First-principles data

compound & space group & case & theory & vibrational energy ħω of Cl in the fixed host (lowest of three modes) [meV] & vibrational energy ħω of Cl in the fixed host (middle of three modes) [meV] & vibrational energy ħω of Cl in the fixed host (highest of three modes) [meV] \\
\hline
niobium & Im-3m, No. 229 & vacancy-trapped chlorine, Cl next to 5 Nb & r²SCAN & 22 & 25 & 25 \\